Simulation summary

WCrO4 (space group Cmmm, No. 65), Mo replacing W, 1 in 4 | r²SCAN+rVV10 (remark: not the ground state) | largest spin moment on one atom: 2.618 μB
MnOF2(0 1 0) slab (space group P2_1/c, No. 14), 7.4 Å film | HSE | ionization energy: 7.12 eV
KCu2NbSe4 (space group Pm, No. 6), Sb replacing Se (next to 1 Cu and 1 Nb), 1 in 16 | PET-OMat-S (machine-learned potential) | substitution energy: 2.22 eV
AlBiS2 (space group C2/m, No. 12), Sn replacing Al, 1 in 8 | r²SCAN | density of states within about 0.4 eV of the Fermi level: 0.111 states/eV per atom
La4AgIn (space group P4/mmm, No. 123) | OFR2 (remark: doubtful: it includes the strain energy of another functional's geometry) | formation energy: -0.24 eV per atom
SnSiO3 (space group R-3, No. 148), neutral O self-interstitial, 30-atom cell, from the pure elements | GGA-PBEsol | formation energy: -0.88 eV
HfPdSi (space group Pnma), neutral Pd-on-Hf antisite, 24-atom cell, from the pure elements | PET-OMat-S (machine-learned potential) | formation energy: 1.47 eV
caesium arsenide (space group P6_3cm, No. 185), neutral missing Cs atom (next to 4 As and 8 Cs), 24-atom cell | GGA-PBEsol | density of states within about 0.4 eV of the Fermi level: 1.010 states/eV per atom
HfCu8In3 (space group P3m1, No. 156), neutral missing In atom (next to 12 Cu and 4 In), 36-atom cell | r²SCAN+SOC | density of states within about 0.4 eV of the Fermi level: 0.284 states/eV per atom
Ti4CoCu3(1 0 0) slab (space group I4mm, No. 107), 6.4 Å film | r²SCAN+rVV10 | work function: 4.30 eV
Zr5Pb3Te (space group P6_3/mcm, No. 193) | GGA-PBEsol | density of states within about 0.4 eV of the Fermi level: 0.510 states/eV per atom
alpha-strontium metasilicate (space group C2/c, No. 15), Y replacing Sr (site 1 of 2), 1 in 6 | MACE-MPA-0 (machine-learned potential) | substitution energy: 0.00 eV
AgSO4 (space group I-4), (100) surface, 11.7 Å film | GGA-PBEsol | work function: 7.19 eV
InAl3As2Sb2(11-20) slab (space group P3m1, No. 156), 6.4 Å film | MS-B86bl | computed band gap: 0.77 eV
Sc3Pt2Sn3 (space group P31m), neutral Sc interstitial, 24-atom cell, from the pure elements | BEEF-vdW (remark: doubtful: it includes the strain energy of another functional's geometry) | formation energy: 1.48 eV
Ga8As7Sb (space group Pm), neutral Ga vacancy (site 2 of 8), 32-atom cell | r²SCAN+D3(BJ) (remark: doubtful: the moment doesn't fit the electron count, so bands are partly filled on this k-mesh) | net spin moment of the cell: 0.778 μB | largest spin moment on one atom: 0.115 μB